First-principles data

Ni<sub>6</sub>Zn<sub>2</sub>Ge (P-62m) | r2SCAN+rVV10 | enthalpy of formation -0.1 eV per atom
Ti<sub>7</sub>VC<sub>4</sub> (R3m) | HSE06 | enthalpy of formation -0.8 eV per atom
Zr10ZnCdPb6 (P-31m) | HSE06 (remark: doubtful: it includes the strain energy of another functional's geometry) | enthalpy of formation -0.4 eV per atom
CsCuZnSe<sub>2</sub> (Cmme) | r2SCAN+rVV10 | enthalpy of formation -0.9 eV per atom
Cs<sub>2</sub>Zn<sub>2</sub>STe<sub>2</sub> (C2/m) | HSE06 | enthalpy of formation -1.0 eV per atom
Sc<sub>4</sub>BiTe<sub>3</sub> (I4/mmm) | PET-OMat-S (machine-learned potential) | enthalpy of formation -1.0 eV per atom
MgCd2Se2Te (P3m1) | rMS-RPBEl (remark: doubtful: it includes the strain energy of another functional's geometry) | enthalpy of formation -0.7 eV per atom
In<sub>2</sub>Ga<sub>3</sub>N<sub>3</sub>As<sub>2</sub> (Cm) | HSE06 (remark: doubtful: it includes the strain energy of another functional's geometry) | enthalpy of formation -0.1 eV per atom
In5Se (Cm) | LDA (remark: doubtful: it includes the strain energy of another functional's geometry) | enthalpy of formation -0.1 eV per atom
Pd3CuAu4 (Cmmm) | GGA-PBEsol | enthalpy of formation -0.1 eV per atom
TiV<sub>2</sub>Si<sub>6</sub> (C222) | HSE06 (remark: doubtful: it includes the strain energy of another functional's geometry) | enthalpy of formation -0.5 eV per atom
AgZnPS<sub>2</sub>O<sub>2</sub> (C2) | r²SCAN | enthalpy of formation -1.1 eV per atom
MgBe<sub>3</sub>Ge<sub>4</sub>P<sub>8</sub> (C2) | MACE-MPA-0 (machine-learned potential) | enthalpy of formation -0.2 eV per atom
SrMgGaGe2 (I-4m2) | r²SCAN (remark: doubtful: it includes the strain energy of another functional's geometry) | enthalpy of formation -0.4 eV per atom
Mg<sub>2</sub>Si<sub>3</sub>O<sub>8</sub> (C2/m) | GGA-PBEsol | enthalpy of formation -2.8 eV per atom
Y<sub>4</sub>HfZrAs<sub>5</sub>P (Cm) | r²SCAN | enthalpy of formation -1.7 eV per atom